First-principles data

| Formula | Space group | Case | Functional | Remark | Result |
|---|---|---|---|---|---|
| monoclinic ZrO2 | P21/c | Cl on O's site next to La on Zr's site, charge +1, spin 1/2, on the O site with 3 Zr at a mean 2.09 Å, about C1 symmetry, nucleus: O with 3 Zr at 2.03 to 2.18 Å, 2.65 Å from the atom with the most spin | DD-PBE0 on HSE06 geometries | this charge is never the stable one | isotropic ¹⁷O hyperfine coupling a -7.69 MHz; axial ¹⁷O hyperfine coupling b (A∥ = a + 2b) -8.10 MHz; quadrupole coupling eQVzz/h of ¹⁷O -0.82 MHz; net spin on the atom (in its Voronoi cell) 0.046 electrons |
| hafnium dioxide | Pca2_1, No. 29 | Zr_Hf–O_i center, charge +1, spin 1/2, about C1 symmetry, nucleus: O with 2 Hf at 2.06 to 2.10 Å and 1 Zr at 2.18 Å, 3.4 Å from the atom with the most spin | hybrid DFT (HSE06) | this charge is never the stable one; the electron may be partly the host's own | isotropic ¹⁷O hyperfine coupling a -4.18 MHz; axial ¹⁷O hyperfine coupling b (A∥ = a + 2b) -3.83 MHz; quadrupole coupling eQVzz/h of ¹⁷O 1.77 MHz; field-gradient asymmetry η 0.61; net spin on the atom (in its Voronoi cell) 0.021 electrons; net s spin on the atom (in its PAW sphere) 0.001 electrons |
| HfZrO4 | Pc | Sc on Hf's site next to Y on Zr's site, polar orthorhombic phase, Hf and Zr in alternate (001) planes, charge -1, spin 1/2, about C1 symmetry, nucleus: O with 1 Hf at 2.04 Å, 1 Sc at 2.16 Å and 1 Zr at 2.16 Å, 2.73 Å from the atom with the most spin | PBEsol on HSE06 geometries | this charge is never the stable one | isotropic ¹⁷O hyperfine coupling a -6.38 MHz; axial ¹⁷O hyperfine coupling b (A∥ = a + 2b) -13.3 MHz; net spin on the atom (in its Voronoi cell) 0.086 electrons |
| α-Al2O3 | R-3c | Hf on Al's site next to a vacancy of Al, charge +1, spin 3/2, about C1 symmetry, nucleus: O with 4 Al at 1.85 to 2.09 Å, 2.31 Å from the atom with the most spin | DD-PBE0 on HSE06 geometries | the ground state is unsure | isotropic ¹⁷O hyperfine coupling a -11.4 MHz; axial ¹⁷O hyperfine coupling b (A∥ = a + 2b) -7.12 MHz; quadrupole coupling eQVzz/h of ¹⁷O 3.28 MHz; net spin on the atom (in its Voronoi cell) 0.120 electrons |